DFT results

zirconium tetrachloride (P2/c, No. 13), under uniaxial strain of -1.2% in the [100] direction; PBE+D3(BJ) (remark: without LO-TO splitting); top zone-centre optical mode: 397 cm^-1
Cs2Zn3GeAs4 (C222); PET-OMat-S (machine-learned potential) (remark: without LO-TO splitting); top zone-centre optical mode: 236 cm^-1